First-principles data

film of P63/mcm Ti5Si3 (10-10) on Cmcm MgTi2O5 (001); r2SCAN+rVV10 with HSE06 band edges (remark: this method failed a lab check: a barrier's change between two metals on one substrate); Φ_Bn 0.53 eV; Φ_Bp 3.92 eV
Nb3Ga2/BAs (001) interface; r2SCAN with HSE06 band edges (remark: this method failed its lab check); Φ_Bn 1.21 eV; Φ_Bp 0.55 eV
TiGa3/β-Ga2O3 (001) interface; r2SCAN with HSE06 band edges (remark: this method failed its lab check); Φ_Bn 0.08 eV; Φ_Bp 4.10 eV
HfSi2 on Si(001), with segregated P; r2SCAN with HSE06 band edges (remark: this method failed its lab check); Φ_Bn 0.22 eV; Φ_Bp 0.90 eV